Simulation summary

| Crystal | Symmetry | Case | Theory | Remark | Result |
|---|---|---|---|---|---|
| substitutional Hf atom in the top layer of Cu(100) | - | - | BEEF-vdW on rescaled rev-vdW-DF2 geometries | the same calculation in rev-vdW-DF2 missed its lab check on pure metals | formation energy of substitutional Hf on the Cu site (referenced to the elemental solids) 0.68 eV; ΔE_seg (this site minus the equivalent site at 5.4 Å depth) 0.50 eV |
| β-N4Si3 | P63/m | substitutional As on the Si site (AsSi), q = +1 | HSE06 hybrid DFT | - | As-N bond length (4 nearest N atoms) 1.77 Å; force constant k of the As–N stretch (4 nearest N atoms) 19.3 eV/Å² |
| appearance of Br⁺ from gaseous SiBr4 under electron impact (co-products: SiBr3 + 2 e⁻) | - | - | PBE0-D3(BJ)//ωB97X-D3(BJ) | not checked against measurements | Eth (thermochemical, 0 K) 15.43 eV |
| Pca2_1 ZrO2 (111) slab in vacuum (5 cation layers) | - | polar c axis, 4 NH substituting for O per face in a 46 Å² surface cell | r2SCAN+rVV10 | not checked against measurements | percent change in the distance between cation planes 1 and 2 with respect to the bulk (counting from the positively polarized surface) -1.8 %; percent change in the distance between cation planes 2 and 3 with respect to the bulk (counting from the positively polarized surface) 0.7 %; percent change in the distance between cation planes 3 and 4 with respect to the bulk (counting from the positively polarized surface) 0.6 %; percent change in the distance between cation planes 4 and 5 with respect to the bulk (counting from the positively polarized surface) -3.0 % |
| gas-phase ion-pair dissociation e⁻ + MoFCl2 → MoFCl⁺ + Cl⁻ + e⁻ | - | - | CCSD(T)//ωB97X-D3(BJ) | not checked against measurements | Eth (thermochemical, 0 K) 9.21 eV |
| two-atom system of uncharged Ru and Ba in free space | - | lowest electronic state found, head-on collision, vs. center-of-mass energy | scalar-relativistic Hartree-Fock | not checked against measurements | internuclear separation at closest approach for E = 3000 eV 0.520 Å |
| non-crystalline In–Ga–Zn oxide with [In]:[Ga]:[Zn] = 10:1:1 | - | Ga atom (bonded to 5 O; to 4 O without the defect; 3.84 Å from the defect) at interstitial H (charge -1; as H on metal; nearest metals In at 1.8 Å, In at 2.1 Å, In at 2.8 Å, In at 2.8 Å and In at 2.8 Å) | HSE06 on r2SCAN geometries | such values missed their lab check; a learned potential made the glass; usually not the lowest form at this charge | ⁷¹Ga quadrupolar coupling constant C_Q -13.4 MHz |
| monoclinic GaInO4Zn | P2/m | In vacancy (VIn), cation-ordered structure, In site coordinated by 6 O, average distance 2.19 Å, total magnetic moment 1 μB for q = 0 and 2 μB for q = -1, metastable configuration for q = 0 | DD-r2SCAN | may be a broken-symmetry spin state; one charge is never the lowest (negative U) | charge-state transition level (0/-1) referenced to the VBM 1.28 eV; charge-state transition level (0/-1) under the CBM 2.80 eV |
| half-monolayer (2×1) phase of O in triply coordinated sites on Mo(110) | - | C atom (in C4H9S; bonded to 3 H and C) of reacted BuSH (split into C4H9S (on Mo) and H (on Mo)), adsorbed at an areal density of 0.89/nm² | r2SCAN ΔSCF on r2SCAN+rVV10 geometries | its lab check passed, but had no case like this; other products may be lower; the hole is probably overscreened in this small cell | BE(C 1s) relative to the Fermi edge with single-line experimental calibration 284.69 eV |
| two-atom system of uncharged V and Lu in free space | - | lowest electronic state found, relative to the separated-atom limit | scalar-relativistic CCSD(T) | not checked against measurements | interatomic potential at 0.35 Å 6065.9 eV; interatomic potential at 0.4 Å 4120.3 eV; interatomic potential at 0.45 Å 2852.5 eV; interatomic potential at 0.5 Å 2026.9 eV; interatomic potential at 0.6 Å 1093.6 eV; interatomic potential at 0.7 Å 617.7 eV |
| CCC* → C2* + C* on Ru/Si-terminated RuSi(110) (CsCl structure) | - | - | rev-vdW-DF2 | not checked against measurements | ΔE of reaction with adsorbates at infinite separation 0.28 eV |
| a-InZnO (In:Zn = 2:1) | - | O atom (bonded to 4 In at 2.13 to 2.27 Å), quenched structure 1, no defects | r2SCAN with semicore states | such values missed their lab check; a learned potential made the glass; the sign means little, as η is near 1 | ¹⁷O QCC (C_Q) -3.47 MHz |
| an isolated pair of neutral Nb and Ag atoms | - | lowest electronic state found, relative to the separate atoms | scalar-relativistic PBE0 | not checked against measurements | interatomic potential at 2.2 Å -0.156 eV; interatomic potential at 2.4 Å -1.011 eV |
| gas-phase reaction Te(vinyl)Cl → TeCl + vinyl | - | - | ωB97M(2)//PBE0-D3(BJ) | not checked against measurements; spin-orbit coupling is treated only roughly | bond strength as the dissociation enthalpy at T = 298 K 261.8 kJ/mol |
| two-atom system of uncharged S and Rh in free space | - | lowest electronic state found, relative to the separated-atom limit | scalar-relativistic r2SCAN | not checked against measurements | interatomic potential at 1.2 Å 34.95 eV; interatomic potential at 1.3 Å 20.10 eV; interatomic potential at 1.4 Å 10.71 eV; interatomic potential at 1.5 Å 4.702 eV; interatomic potential at 1.6 Å 0.869 eV; interatomic potential at 1.8 Å -2.888 eV |
| AlB2-type B2Y | P6/mmm | cell and coordinates from the r²SCAN meta-GGA | r2SCAN + SOC + Boltzmann transport with a constant relaxation time | the same calculation in r2SCAN missed its lab check on Hall coefficients for a constant mean free path; the mean Hall coefficient's sign depends on the scattering that is assumed | low-field ordinary Hall constant at 295 K for a field applied along the a direction (positive if hole-like) 1.56 ×10⁻¹⁰ m³/C; low-field ordinary Hall coefficient RH at 295 K for B ∥ c -0.334 ×10⁻¹⁰ m³/C; ordinary Hall coefficient R0 in the weak-field limit at 295 K, averaged over directions (negative for electron-like carriers) 0.932 ×10⁻¹⁰ m³/C |
| two-atom system of uncharged Te and Ta in free space | - | lowest state identified, spin-unrestricted SCF | scalar-relativistic r2SCAN | - | 2M_S at R = 0.5 Å 3; 2M_S at R = 0.6 Å 1; 2M_S at R = 0.7 Å 1; 2M_S at R = 0.8 Å 1; 2M_S at R = 0.9 Å 1; 2M_S at R = 1 Å 1 |
| AlH(CH3)2F* → AlH(CH3)F* + CH3* on Al-terminated Al3Ta(110) | - | - | rev-vdW-DF2 | - | TS Al···C distance (bond cleavage) 2.59 Å; magnitude of the imaginary frequency at the transition state in the rigid-slab approximation 93 1/cm; E_ZPE(TS) − E_ZPE(IS) 0.00 eV |
| two-atom system of uncharged N and Ca in free space | - | lowest state found, positive when the dipole vector (− to +) points toward Ca | scalar-relativistic r2SCAN | - | dipole at 0.1 Å internuclear separation 2.45 D; dipole at 0.125 Å internuclear separation 2.07 D; dipole at 0.15 Å internuclear separation 1.74 D; dipole at 0.2 Å internuclear separation 1.29 D; dipole at 0.25 Å internuclear separation 0.98 D; dipole at 0.3 Å internuclear separation 3.01 D |
| reaction Ni(dmap)* → Ni* + dmap* on Ni(111) | - | dmap: 1-dimethylamino-2-propoxide | r2SCAN+rVV10//rev-vdW-DF2 | the same calculation in rev-vdW-DF2 missed its lab check; close to its periodic image, so may depend on the cell's size; no saddle, as the path falls straight to the products | barrier along the proposed path, relative to the adsorbed reactant 0.61 eV |
| Ruddlesden-Popper-type Sr3Ti2O7 with calcium substituting for 1 of the strontium atoms in 2 formula units | - | stress-free, space group P1, the ideal Ruddlesden-Popper cell's axes a ≤ b | GGA-PBEsol | the same calculation in r2SCAN+rVV10 missed its lab check; the cell is polar, so this may be a frozen ferroelectric's response | soft-mode frequency (E ∥ a) 95 1/cm; polar soft-mode frequency ωSM along b 98 1/cm; wavenumber of the soft transverse optical phonon polarised along c 198 1/cm; proportion of the ionic dielectric response along a arising from the soft phonon 0.51; relative contribution of the soft mode to the lattice dielectric constant along b 0.11; relative contribution of the soft mode to the lattice dielectric constant along c 0.30 |
| cubic diamond (C) | - | vacancy–O complex (VC–OC), -2 charge state, spin-1, near-Cs symmetry | r2SCAN on HSE06 geometries | - | combined contribution of all carbon atoms to the net spin magnetisation 1.98 electrons; combined contribution of all oxygen atoms to the net spin magnetisation 0.02 electrons |
| acac* + NH3* → Hacac* + NH2* on Ru(0001) | - | Hacac: acetylacetone (enol), acac: acetylacetonate | harmonic transition-state theory on rev-vdW-DF2 | this method missed its lab check on barriers | common logarithm of the rate constant of the back reaction in s⁻¹ per site, at 300 °C and unit coverages 7.6 |
| tetragonal α-cristobalite SiO2(101) slab covered by 2.4 OSi(CH3)3 and 2.4 OH per nm² | - | etch step (*O)Si(CH3)3 + H2O(g) → *OH + Si(CH3)3(OH)(g) (H2O breaking the last Si-O back bond), 1.63 nm² supercell | transition-state theory on ωB97M-V//r2SCAN+rVV10 | r2SCAN+rVV10 missed its lab check on barriers; a higher saddle may lie on the way | log10 of the reaction rate per free site (s⁻¹) from the gas at 1 Torr and 250 °C -9.4; log10 of the reaction rate per free site (s⁻¹) from the gas at 1 Torr and 600 °C -5.0; log10 of the rate constant (s⁻¹) from the adsorbed state at 25 °C -18.0; log10 of the rate constant (s⁻¹) from the adsorbed state at 250 °C -5.1; log10 of the rate constant (s⁻¹) from the adsorbed state at 600 °C 1.7 |
| tetragonal (P42/nmc) ZrO2 with Ce on 6.25% of the cation sites, with the dopants filling adjacent cation planes in turn, normal to the polar phase's b axis | - | stress-free, Zr30Ce2O64 cell | r2SCAN+rVV10 | - | pseudocubic short-axis length 5.104 Å; middle pseudocubic lattice parameter 5.104 Å; long-axis lattice parameter of the pseudocubic cell 5.217 Å |
| (111)/(110) interphase boundary between fcc iridium and CsCl-structure RuAl | - | bottom-to-top order, commensurate at 15:8 surface unit cells, ≤1.7% strain, close-packed directions aligned | LAK + Landauer transport | the same calculation in r2SCAN missed its lab check on sharp joins of pure metals; an idealized interface | specific resistance 1.25 fΩ m²; mean reflection coefficient for electrons arriving from the bottom Ir layer 71.0 %; mean backscattering probability for electrons from the upper RuAl 60.9 %; Landauer conductance divided by cross-sectional area 0.5282 ×10¹⁵ S/m² |
| gas-phase ion-pair formation e⁻ + Ni(OMe)2 → Ni(OMe)⁻ + OCH3⁺ (rearranged) + e⁻ | - | - | ωB97M-V//ωB97X-D3(BJ) | not checked against measurements; a ground state's spin is unsure; an electronic state is unsure | Eth (thermochemical, 0 K) 9.61 eV |
| gaseous HfF(NMe2)2 | - | name: bis(dimethylamido)fluorohafnium | ωB97M-V without VV10//ωB97X-D3(BJ) | not checked against measurements | electronic contribution to the mean static polarizability 18.3 Å³ |
| the gas-phase dissociative ionization e⁻ + WCl5(OH2) → WCl4(OH2)⁺ + Cl + 2 e⁻ | - | - | ωB97M-V//ωB97X-D3(BJ) | not checked against measurements | Eth (thermochemical, 0 K) 10.38 eV |
| a free-standing (011) film of 5 cation layers cut from polar orthorhombic (Pmn21) HfO2 | - | indexed on a 3.4 × 5.1 × 3.8 Å cell, with 4 H2O taken up on each face per 43 Å² cell, faces named by its polarization as cut | r2SCAN+rVV10 | this method missed its lab check; the film left that phase as it relaxed, and what it became depends on the search; rough, as the bare film leaves this phase | average adsorption energy E_ads per H2O molecule, referenced to the clean slab (negative if favourable) -1.264 eV |
| disordered RuO2 layer on Ru(0001), with 3.8 OH per nm² (a model of ruthenium's native oxide) | - | reaction O-[C3H9Si]* + MoCl5 → O-MoCl4* + [C3H9Si]Cl at a full inhibitor layer of (dimethylamino)trimethylsilane (bound by SiMe3(NMe2) + H* → SiC3H9* + C2H7N; 2.5 per nm²), less one molecule per cell,, surface cell area 1.57 nm² | optB88-vdW//r2SCAN+rVV10 | not checked against measurements; a surface atom is drawn up, over an unknown barrier; its electronic state is in doubt; one patch of a glass that a learned potential made; other bonds change too | energy change of reaction from isolated reactants to adsorbed products -0.86 eV; energy of the separated products relative to the separated reactants -1.27 eV |
| an O vacancy holding one H in amorphous In-Ga-Zn oxide (In:Ga:Zn = 1:4:1) | - | mean over 6 sites with 3 Ga around the site | HSE06 hybrid DFT | a learned potential made the glass; not checked against measurements; leaves out levels buried in the valence band; some of its traps are shallow in r2SCAN, and may ionise in a larger cell | Ed − EC (filled KS defect level), q = -1 -1.16 eV |